hydrogenated amorphous silicon, with 10% H (modelled as H12Si108), reaction Si-H + HBr → Si-Br + H2 of one molecule with one Si-H bond, at one 1.5 Å bond picked as typical, with the attacked Si bonded to H at 1.50, Si at 2.33, Si at 2.35 and Si at 2.48 Å, and the leaving H to 1 Si, with the molecule beside it, before it reacts by r²SCAN+rVV10 (remark: a learned potential made the glass) → internuclear distance r between the attacked silicon and the leaving hydrogen 1.56 Å, interatomic distance from the attacked Si center to the Br of the reacting molecule 3.19 Å, separation between the incoming molecule's Br and the transferred H 1.53 Å, H(leaving)–H(transferred) distance 1.19 Å